Au$_{4}$HfMg$_{3}$ (110) surface in #123, 6.9 Å film by r2SCAN meta-GGA → surface energy 1.09 J/m2
CsTeTl (11$\bar{2}$0) surface in #156, 9.9 Å film by HSE06 hybrid DFT → calculated smallest direct gap 2.091 eV
ordered W$_{0.75}$Mo$_{0.25}$Si$_{2}$ in #123, neutral point defect $\mathrm{V_{Si}}$ (site 3 of 4), 48-atom cell, from the pure elements by r2SCAN meta-GGA → defect formation energy 2.58 eV
Al$_{2}$CaPdPt in #129, neutral point defect $\mathrm{Ca_{i}}$, 30-atom cell by SOGGA → density of states within about 0.4 eV of the Fermi level 0.451 states/eV per atom
AgSc$_{2}$Si$_{2}$ in #127, point defect $\mathrm{Zr_{Sc}}$, 1 in 12 by r2SCAN meta-GGA → density of states within about 0.4 eV of the Fermi level 0.423 states/eV per atom
Ag$_{2}$InRh in #123, neutral point defect $\mathrm{In_{Rh}}$, 32-atom cell by mBEEF → density of states within about 0.4 eV of the Fermi level 0.362 states/eV per atom
Cr2Mn3Al in P4/mmm, (110) surface, 4.0 Å film by DFT (PBEsol) (remark: doubtful) → net moment 0.46 μB/atom
Ba$_{3}$NaO$_{6}$Ta in #167, point defect $\mathrm{Ge_{Ta}}$, 1 in 4 by r2SCAN meta-GGA → substitution energy 7.19 eV
Co$_{3}$Mn$_{3}$Si$_{2}$ in #160 by PET-OMat-S (machine-learned potential) (remark: without LO-TO splitting) → top optical phonon 332 cm-1
Ru3Ga2Al, (010) film, about 13 Å thick ({110} on the underlying cubic axes), with Si for the outermost Ga by HSE06 hybrid DFT → work function 4.73 eV
MoReSe$_{4}$ in #59, 2D form, 1 layer by r2SCAN+D3(BJ) → energy of formation -0.37 eV/atom
KH3O2 in P21/c, neutral O vacancy (6-fold site), 24-atom cell, from the pure elements by DFT (PBEsol) → defect formation energy 4.07 eV
KNa$_{2}$NiO$_{2}$ in #139 by DFT (PBEsol) → net moment 0.17 μB/atom
Ag$_{2}$ScZn in #99 by PET-OMAD-S (machine-learned potential) → energy of formation -0.21 eV/atom
FePt$_{3}$ in #123, point defect $\mathrm{Na_{Fe}}$, 1 in 8 by DFT (PBEsol) → substitution energy 0.53 eV
beta-Lu$_{2}$O$_{7}$Si$_{2}$ by SevenNet-0 (machine-learned potential) → energy of formation -3.32 eV/atom
Cd3HgTe4 in I-42m, Bi substituting for Te, 1 in 16 by r2SCAN meta-GGA → calculated gap between filled and empty levels 0.000 eV
Ga$_{8}$N$_{3}$P$_{3}$Sb$_{2}$ in #8, point defect $\mathrm{Fe_{Ga}}$ (site 3 of 8), 6.25% Fe by HSE12s → density of states within about 0.4 eV of the Fermi level 0.052 states/eV per atom, spin polarisation near the Fermi level 5.73 %, net spin moment of the cell 3.959 μB, largest spin moment on one atom 3.483 μB
Co$_{2}$Ni$_{4}$Pt (010) surface in #44, 8.7 Å film by AM05 → density of states within about 0.2 eV of the Fermi level 1.375 states/eV per atom, spin polarisation near the Fermi level -71.98 %, largest spin moment on one atom 1.915 μB
ordered AgAlSTe$_{0.5}$Se$_{0.5}$ in #1 by PET-OMat-S (machine-learned potential) → transverse speed of sound in a polycrystal 2.038 km/s, elastic Debye temperature 233.8 K
O$_{6}$Sn$_{2}$Ti in #136, point defect $\mathrm{F_{O}}$ (site 2 of 2), 1 in 24 by SOGGA11 → net spin moment of the cell 0.926 μB, largest spin moment on one atom 0.230 μB
Nb$_{6}$Ni$_{7}$ (10$\bar{1}$1) surface in #166, 12.4 Å film by HISS (remark: doubtful: it includes the strain energy of another functional's geometry) → surface energy 2.73 J/m2
CaPTeY in #160 by MACE-MPA-0 (machine-learned potential) → bulk modulus 52 GPa
O$_{4}$SiTi in #186, neutral point defect $\mathrm{V_{Ti}}$, 36-atom cell, from the pure elements by mBEEF (remark: doubtful: it includes the strain energy of another functional's geometry) → defect formation energy 17.43 eV
ordered Sc$_{0.25}$In$_{0.5}$Ga$_{0.25}$N in #8 by r2SCAN meta-GGA → lattice constant a 10.55 Å, lattice constant b 3.205 Å, lattice constant c 5.542 Å, density 7.198 g/cm³, mean distance to the nearest neighbour 2.203 Å, β of the conventional cell 99.83 °
Sb$_{4}$Te$_{7}$Y in #164, point defect $\mathrm{Bi_{Sb}}$ (3-fold site), 1 in 12 by HSE06+D3(BJ) → substitution energy -0.31 eV
ordered Ba$_{0.5}$Sr$_{0.25}$Ca$_{0.25}$ in #160 by SevenNet-l3i5 (machine-learned potential) → lowest optical phonon at the zone centre (negative if imaginary) 25.90 cm⁻¹
Nb4O5 in P42/nmc, Sb substituting for Nb, 1 in 16 by vdW-DF-cx (remark: doubtful: it includes the strain energy of another functional's geometry) → substitution energy 3.92 eV
Pd$_{5}$Se$_{8}$ in #119, neutral point defect $\mathrm{Pd_{Se}}$ (3-fold site), 26-atom cell by HSEsol → density of states within about 0.4 eV of the Fermi level 0.300 states/eV per atom
RuSn4 in Ccce by MVS → density of states within about 0.2 eV of the Fermi level 0.524 states/eV per atom
Ge$_{3}$Se$_{4}$ in #12 by PBEsol+D3 → density of states within about 0.2 eV of the Fermi level 0.344 states/eV per atom
Sc$_{3}$Te$_{4}$ in #2, point defect $\mathrm{Se_{Te}}$ (4-fold site), 1 in 20 by DFT (PBEsol) → density of states within about 0.4 eV of the Fermi level 0.462 states/eV per atom